First-principles data

Compound	Symmetry	Method	Spin moment of Os [μB]
tetragonal osmium(IV) oxide	P4$_{2}$/mnm	RPBE	0.00